Computed values

We ran vdW-DF-C09 on a sheet of 1T-PtSe2 (P-3m1) (1 layer) and found that its CBM depth below vacuum is 4.51 eV.

When the (112̄0) trigonal InGa₂PAs₂ surface (P3m1) (6.2 Å thick film) is calculated with PBE0, the CBM depth below vacuum is 4.13 eV.

When the (010) monoclinic Ge₂BiSbTe₅ surface (Cm) (6.1 Å thick film) is calculated with DFT (LDA), the CBM depth below vacuum is 3.98 eV.

When the (112̄0) ilmenite-type ZnGeO₃ surface (R3̄) (5.0 Å thick film) is calculated with DFT-r2SCAN, the CBM depth below vacuum is 4.75 eV.